First-principles data

r2SCAN+D3(BJ) gives a neutral Ag vacancy (site 2 of 3) in Ag6Cu [I4/mmm] (35-atom cell) a density of states within about 0.4 eV of the Fermi level of 0.255 states/eV per atom.
optPBE-vdW predicts that tetragonal MoRh3Al2 [#123] has a density of states within about 0.4 eV of the Fermi level of 0.458 states/eV per atom.
PBEsol predicts that an aluminum-for-silicon substitution (Al_Si) in tetragonal AuAg2SiSe4 [#121] (on 1 of 4 sublattice sites) has a density of states within about 0.4 eV of the Fermi level of 0.489 states/eV per atom.
BEEF-vdW gives monoclinic Ta3Si5C8 [#6] a density of states within about 0.4 eV of the Fermi level of 0.333 states/eV per atom.
PBEsol gives the neutral neon interstitial (Ne_i) in hexagonal Hf3Ta2Ge3 [#193] (supercell size: 32 atoms) a density of states within about 0.4 eV of the Fermi level of 0.517 states/eV per atom.
PBEsol predicts that rhombohedral Hf2TiV2N5 [#160] has a density of states within about 0.4 eV of the Fermi level of 0.539 states/eV per atom.
PBEsol gives MgCu6Al [Amm2] a density of states within about 0.4 eV of the Fermi level of 0.296 states/eV per atom.
r2SCAN predicts that Ba2SrMnS4O2 [I4/mmm] has a density of states within about 0.4 eV of the Fermi level of 0.598 states/eV per atom, a spin polarisation near the Fermi level of 50.46 % and a largest spin moment on one atom of 2.010 μB.
r2SCAN+rVV10 predicts that FeCoNi2 [Pm] has a density of states within about 0.4 eV of the Fermi level of 0.809 states/eV per atom, a spin polarisation near the Fermi level of -63.46 % and a largest spin moment on one atom of 3.001 μB.
r2SCAN gives orthorhombic LaCu10In [#47] a density of states within about 0.4 eV of the Fermi level of 0.389 states/eV per atom.
LDA predicts that Zn substituting for Co in RuFeCoGa [F-43m] (25% Zn) has a density of states within about 0.4 eV of the Fermi level of 0.648 states/eV per atom, a spin polarisation near the Fermi level of -20.41 %, a net spin moment of the cell of 16.83 μB and a largest spin moment on one atom of 2.793 μB.
r2SCAN gives rhombohedral Hf2GaN [#166] a density of states within about 0.4 eV of the Fermi level of 0.327 states/eV per atom.